Simulation summary

RPBE on r2SCAN geometries gives W in solid solution in NiSi$_2$ (nickel disilicide) (space group No. 225) (chemical potentials bounded by the elemental phases or spontaneous vacancy formation, competing compounds not considered) (remark: the same calculation in r2SCAN missed its lab check) an equilibrium activation energy Q for diffusion via Ni vacancies in the Ni-rich limit, measured from its lowest-energy site of 6.34 eV and a Si-rich equilibrium activation enthalpy of diffusion via V_Ni, with its most stable site as the zero of energy of 4.46 eV.

PBEsol predicts that the band of the rock of CH3 bonded to N (the highest in wavenumber of 4 such; one mode per cell) at the reacting site after the step SiMe3(NMe2) → SiMe3* + NMe2* on clean Al(111) surface (simulation cell of 1.1 nm²) (remark: such values missed their lab check in r2SCAN+rVV10; the product may have lower forms) has a harmonic normal-mode frequency of 1212 cm⁻¹.

r2SCAN on HSE06 geometries gives niobium substituting for aluminum in corundum (aluminium oxide) (charge 0, spin 1, about C3 symmetry, nucleus: Al with 6 O at 1.84 to 2.01 Å, 2.78 Å from the atom with the most spin) an aluminum-27 nuclear quadrupole coupling eQV_zz/h of 3.32 MHz and a spin-up minus spin-down electron count in the atom's Voronoi cell of 0.001 electrons.

HSE06 on r2SCAN geometries predicts that a Ga atom (with a share of the trapped electrons; neighbours O at 1.91, 1.93 and 1.94 Å; nearest metal Ga at 2.45 Å; 1.86 Å from the defect) at an O vacancy (charge 0; the missing O was bonded to 3 Ga; nearest metals Ga at 1.4 Å, Ga at 1.9 Å, Ga at 2.3 Å, In at 3.4 Å and Ga at 3.7 Å) in amorphous oxide of In and Ga in the atomic ratio 1:1 (remark: such values missed their lab check; a learned potential made the glass) has a C_Q(⁷¹Ga) of -24.3 MHz and an EFG asymmetry parameter η of 0.52.

G0W0@ωB97X-D3(BJ)//ωB97X-D3(BJ) predicts that gaseous ScH3 (name: scandium trihydride) (remark: not checked against measurements) has a binding energy of the occupied level numbered 1 from the HOMO, degenerate sets counted once of 10.2 eV, a binding energy of the occupied level numbered 2 from the HOMO, degenerate sets counted once of 11.3 eV and a binding energy of the occupied level numbered 3 from the HOMO, degenerate sets counted once of 39.7 eV.

HSE06-D3(BJ)//r2SCAN+rVV10 gives the reaction In(PEt3)* + 3 F* → In vacancy + InF3(PEt3)(g) at a top In atom (originally bonded to 3 O and 3 F) on F-covered bixbyite In$_2$O$_3$(111) with 3.4 F atoms per nm² (cell area 1.78 nm²) (remark: not checked against measurements; a state may be metastable) an energy change on desorption of the etch product of 5.66 eV.

r2SCAN predicts that a complex of boron substituting for silicon and a vacancy on the oxygen sublattice in sinoite (disilicon dinitride oxide) (minimum-energy configuration at every charge state) (remark: not checked against measurements) has a transition level ε(+1/0) measured from the VBM of 2.08 eV, a pressure coefficient of the (+1/0) charge transition level with respect to the valence band edge of -2 meV/GPa and a pressure dependence of the (+1/0) level depth below E$_C$, d(E$_C$ − E$_T$)/dP of 68 meV/GPa.

HSE06 gives a complex of boron substituting for aluminum and hydrogen at an interstitial site in wurtzite aluminium nitride (space group No. 186) (charge 0, spin 1/2, about Cs symmetry, nucleus: Al with 4 N at 1.89 to 1.93 Å, 3.13 Å from the atom with the most spin, mean of 2 alike) (remark: this charge is never the stable one) an aluminum-27 nuclear quadrupole coupling eQV_zz/h of 1.91 MHz, an EFG asymmetry parameter η of 0.82, a spin-up minus spin-down electron count in the atom's Voronoi cell of 0.012 electrons, a PAW-sphere s spin population of the atom of 0.002 electrons, a p-orbital spin population in the atom's PAW sphere of 0.003 electrons and a d-projected spin magnetization within the atom's PAW sphere of 0.002 electrons.

r2SCAN + one-dimensional multiphonon theory with HSE06 coupling gives a complex of gallium substituting for hafnium and a vacancy on the oxygen sublattice in HfZrO$_4$ (hafnium zirconate) (space group No. 7) (O site, 2 Hf + 1 Zr neighbours at a mean 2.11 Å, net moment 1 μB at charge 0 and 0 μB at charge -1) (remark: one charge is never the lowest (negative U); one vibration describes it poorly; such values missed their lab check badly, and real capture can be far faster) a direct multiphonon electron capture cross-section at 300 K, charge state 0 of 4.3e-16 cm².

binary-encounter-Bethe (BEB) theory on Hartree-Fock orbitals with an ωB97M-V threshold predicts that gaseous CuClBr (name: bromochlorocopper) (remark: not checked against measurements) has a total EI cross section (12 eV) of 0.228 Å² and a total EI cross section (15 eV) of 1.59 Å².

r2SCAN predicts that a complex of boron substituting for germanium and phosphorus substituting for silicon in zinc-blende SiGe (an ordered alloy, charge 0, C3v symmetry, local vibrational mode: the 2nd highest of 5) has a mode frequency (harmonic) of 518 cm⁻¹, a vibrational wavenumber in the harmonic approximation using a cell with 64 sites and a single k point of 532 cm⁻¹ and a mode wavenumber in the harmonic approximation (defect B as B-10 rather than B-11) of 538 cm⁻¹.

optB88-vdW//rev-vdW-DF2 predicts that the reaction AlClI3* → AlI3* + Cl* on Al/Cu-terminated θ-CuAl2(101) (remark: the same calculation in rev-vdW-DF2 missed its lab check; the path may rise further; only an estimate, as no saddle converged; further bonds break past the saddle) has a forward activation barrier from the adsorbed reactant of 0.29 eV.